First-principles data

We ran r2SCAN on a neutral Si vacancy in NbSiO4 (I41/a) (Si-rich) and found that its energy of formation is 3.35 eV. We ran HSE06 on neutral V(O) in LaRhTeO₆ (P3̄1c, #163) (O-rich) and found that its energy of formation is 3.26 eV. When a neutral Y vacancy in Y6Co2Ga (Immm) (Y-rich) is calculated with r2SCAN, the energy of formation is 1.83 eV. We ran HSE06+D3 on neutral V(Se) in HfSe₃ (P2₁/m, #11) (Se-rich) and found that its energy of formation is 0.74 eV.